Crystal; Symmetry; System; Theory; Remark; Principal ⁴⁵Sc hyperfine value (smallest in size) [MHz]; Principal ⁴⁵Sc hyperfine value (middle in size) [MHz]; Principal ⁴⁵Sc hyperfine value (largest in size) [MHz]; Core-polarization part of the isotropic ⁴⁵Sc hyperfine coupling [MHz]
4H-silicon carbide; -; Mg_{Si}-Sc_{Si} complex, 4H polytype, charge -1, spin 1, on the hexagonal site of Si and the quasi-cubic site of Si, about C1 symmetry, nucleus: Sc with 4 C at 2.10 to 2.18 Å, part of the defect, 2.1 Å from the atom with the most spin; hybrid DFT (HSE06); "transition-metal guests' couplings missed their lab check; the ground state is unsure"; 7.54; 9.22; 50.5; -6.34
MgO; Fm-3m; Al on Mg's site next to Sc on Mg's site, charge +1, spin 1/2, about C2v symmetry, nucleus: Sc with 6 O at 2.13 to 2.20 Å, part of the defect and with the most spin; hybrid DFT (HSE06); "transition-metal guests' couplings missed their lab check; the orbital term is left out, and may be large"; -19.5; -26.4; -130; -134